{"formula": "C15 NbCr₂", "case": "Mo_Cr center, 1 in 16", "xc": "LDA", "remark": "doubtful", "density of electronic states g(E) within roughly 0.4 eV on either side of the Fermi level [states/eV per atom]": 1.077}